## (111)-oriented Rb$_2$ReI$_6$ surface (Fm-3m, #225), 6.5-Å-thick slab
TASK results
remark: not the ground state
ionization potential: 5.92 eV